Simulation summary

- Al12Zr35N25 in C2/m: GGA-PBEsol magnetization M 0.00 μB per atom
- ordered Ba4.5Ca1.5La2Fe4O15 in P1, (10-1) face: r2SCAN+U (remark: may be polar) E_surf 1.01 J m⁻²
- Mg2AsCl in I-42d: HSE06+D3 average volume per atom 25.0 Å3/atom
- wurtzite Ge0.5Si0.5, (10-10) face: r2SCAN+rVV10 ionisation energy 4.71 eV
- D019 LaAl3: r²SCAN rigidity modulus 42 GPa, E 103 GPa
- double perovskite Sr2AlTaO6 in Fm-3m: GGA-PBEsol E_f -3.17 eV atom⁻¹
- Ga17O21N3 in Cm: r2SCAN+rVV10 average volume per atom 10.2 Å3/atom
- CaBePH in P4/nmm: HSE average volume per atom 14.0 Å3/atom